DFT results

When CoSi<sub>2</sub> (cobalt disilicide) [Fm-3m] (stoichiometric crystal) is calculated with RPBE + transition-state theory with r²SCAN vibrations (remark: the same calculation in r2SCAN missed its lab check on diffusion in compounds; a lower path may exist), the diffusion activation energy Q of Co for net transport, not tracer diffusion, at 300 °C is 2.93 eV.